Compound  Symmetry  System  Theory  Remark  Result
MnP-type IrSi  No. 62  (001) surface, film 12.6 angstroms in thickness  PBEsol  doubtful: it includes the strain energy of another functional's geometry  E_surf 2.4 J/m²
MoRu  P-6m2  (11-20) surface, 9.6 Å film  PBE  -  E_vac − E_F 4.3 eV
monoclinic ZnWO4  -  P dopant on an O site (2-fold site), 1 out of 16  r2SCAN+rVV10  doubtful: it includes the strain energy of another functional's geometry  substitution energy E_sub 6.6 eV
LiInO2  No. 166  (11-20) surface, film 6.4 angstroms in thickness  MACE-MPA-0 (machine-learned potential)  -  E_surf 1.3 J/m²
Hf4Co7Ge6  No. 229  Nb dopant on a Hf site, 25% Nb substitution  rev-vdW-DF2  -  N(E) within ~0.4 eV of E_F 0.634 states/eV per atom; spin polarization around the Fermi energy 4.53 %; total spin magnetic moment of the cell 0.744 μ_B; largest local spin magnetic moment μ_spin 0.151 μ_B
ordered W0.5Mo0.5Se2  No. 187  neutral Se-on-Mo antisite, supercell size: 24 atoms  rev-vdW-DF2  doubtful: the moment doesn't fit the electron count, so bands are partly filled on this k-mesh  total spin magnetic moment of the cell 0.625 μ_B; largest local spin magnetic moment μ_spin 0.197 μ_B
2H-WTe2  No. 194  2D slab, 4 layers thick  HSE06@PBE  -  theoretical minimum direct energy gap 1.451 eV
ordered Cs0.5Rb0.5O3Cl  No. 160  I dopant on a Cl site (site 2 of 2), 1 out of 6  MACE-MPA-0+D3(BJ) (machine-learned potential)  -  substitution energy E_sub -1.0 eV
Ge2N2O  No. 8  -  revPBE+D3(BJ)  -  theoretical maximum bandgap in the neighbourhood of the Fermi energy 2.979 eV; theoretical energy of the lowest unoccupied state relative to the highest occupied state 2.979 eV
SbAs3P3I3  -  sheet  PBE  -  N(E) within ~0.4 eV of E_F 0.239 states/eV per atom
Cu3NbSe4  No. 111  Sb dopant on a Nb site, (001) biaxial strain ε_∥ = -3% (ordered-cell indexing), 1 of 4 sublattice sites  PBEsol  -  a 5.426 Å; c lattice constant 5.672 Å; ⟨d_NN⟩ (dopant site, 10-fold coordination) 2.684 Å; ΔV_atom/V_atom -0.023 %
Al2PAs  P3m1  (11-20) surface, 4.0 Å film  HSE06@PBE  -  theoretical bandgap energy 2.9 eV